At the r2SCAN+rVV10 level, RaPt2P in P4/nmm, tetragonal shows an energy of formation of -0.89 eV per atom.
Experiment gives MnBr2 (hexagonal, P-3m1) a formation enthalpy of -1.33 eV/atom (298 K). At the r2SCAN+U+rVV10 level, MnBr2 in Fd-3m shows an energy of formation of -1.26 eV per atom.
At the r2SCAN+rVV10 level, Tl2GeI4 in Pbam shows an energy of formation of -0.52 eV per atom.
According to r2SCAN+rVV10, CaPbTi2O6 in Pmn21 has an energy of formation of -3.03 eV per atom.
According to rev-vdW-DF2, SeS2 (selenium disulfide) in P-3m1, trigonal has an energy of formation of 0.21 eV per atom.
At the r2SCAN+rVV10 level, LuBi2O4Cl in P4/mmm, tetragonal shows an energy of formation of -2.28 eV per atom.
According to GGA-PBEsol, TiCoGe in P-62m, hexagonal has an energy of formation of -0.67 eV per atom.
At the r²SCAN level, LiZr5Sb3 in P6_3/mcm, hexagonal shows an energy of formation of -0.66 eV per atom.